Crystal & Space group & Functional & Result \\
\hline
CaLaAgSn & F$\bar{4}$3m & DFT (r2SCAN) & Ca-3d N(E$_{F}$) per eV per Ca atom 0.22; La-5d N(E$_{F}$) per eV per La atom 0.61; La-4f N(E$_{F}$) per eV per La atom 0.10; Ag-4d N(E$_{F}$) per eV per Ag atom 0.017; Sn-5s N(E$_{F}$) per eV per Sn atom 0.021; Sn-5p N(E$_{F}$) per eV per Sn atom 0.13 \\
hexagonal lithium cadmium borate & - & DFT (r2SCAN) & hole eff. mass (ab plane) 2.0 m₀; effective hole mass along the crystallographic c axis 2.6 m₀ \\
PuPtH$_{6}$ & R$\bar{3}$m & DFT (r2SCAN) & closest Pt–H contact distance 1.65 Å; closest Pu–H contact distance 2.56 Å \\
HfTe & I4$_{1}$md & DFT (r2SCAN) & mean Bader effective charge Q$_{B}$ of Hf 1.30 e; mean Bader effective charge Q$_{B}$ of Te -1.30 e \\
MnSbTe2I & C2/m & r²SCAN+rVV10 & electron effective mass m* 0.45 m₀ \\
MgCr$_{3}$Pd$_{12}$ & P4/mmm & DFT (r2SCAN) & average Bader volume per Mg atom 5.4 Å3; average Bader volume per Cr atom 10.7 Å3; average Bader volume per Pd atom 16.7 Å3 \\
Ba$_{2}$Pt$_{5}$Si$_{4}$ & C2/m & DFT (r2SCAN) & average Bader volume per Ba atom 26.5 Å3; average Bader volume per Pt atom 26.0 Å3; average Bader volume per Si atom 12.3 Å3 \\
NiPtCuIn & F$\bar{4}$3m & DFT (r2SCAN) & reflectivity at 450 nm 53 %; reflectivity at 550 nm 56 %; reflectivity at 633 nm 57 %; reflectivity at 650 nm 58 % \\